scalar-relativistic Hartree-Fock predicts that the potassium–platinum neutral-atom pair in isolation (lowest electronic state found, relative to the separated-atom limit) (remark: not checked against measurements; lacks spin-orbit coupling, which matters here) has an interaction potential at an internuclear distance of 1 Å of 149.8 eV, an interaction potential at an internuclear distance of 1.1 Å of 95.92 eV, an interaction potential at an internuclear distance of 1.2 Å of 62.19 eV, an interaction potential at an internuclear distance of 1.3 Å of 40.42 eV, an interaction potential at an internuclear distance of 1.4 Å of 26.20 eV and an interaction potential at an internuclear distance of 1.5 Å of 16.94 eV.

scalar-relativistic MP2 gives the carbon–arsenic neutral-atom pair in isolation (lowest electronic state found, relative to the separated-atom limit) (remark: not checked against measurements) an interaction potential at an internuclear distance of 1.5 Å of -2.962 eV.